PET-MAD-S 1.6 (machine-learned potential) predicts that CuNiO2 (I4122) (+3% biaxial strain in the (100) plane, other dimensions held) has an energy relative to the unstrained cell of 25.34 meV/atom and a mean in-plane stress, positive in tension of 12.34 GPa. r2SCAN predicts that AgIn4Ni3 (Im-3m) has a theoretical band gap of 0.00 eV. PET-OMat-S (machine-learned potential) predicts that Mg2Pu (Fd-3m) (remark: without LO-TO splitting) has a highest zone-center phonon of 333 cm⁻¹. LDA predicts that CoPt5Zn4 (P4/mmm) has a density of states within about 0.2 eV of the Fermi level of 0.467 states/eV per atom, a spin polarisation near the Fermi level of -43.28 % and a largest spin moment on one atom of 1.857 μB.